{"formula": "tetragonal MoSi2 (molybdenum disilicide)", "sg": "#139", "case": "(001) cleavage with Ta replacing Mo atoms at the fracture plane, C11b structure, Ta sheet of 2.44 nm⁻² or 1 per 4 primitive surface cells, uncharged cell, fracture plane between atomic layers spaced 1.33 Å, Si outermost on each face", "xc": "DFT (r2SCAN)", "remark": "not checked against measurements", "change in rigid work of separation per Ta atom relative to the pure crystal [eV]": -0.07, "peak tensile stress in unrelaxed cleavage [GPa]": 34.8, "relative change in peak traction with respect to the pure crystal [%]": -1.5}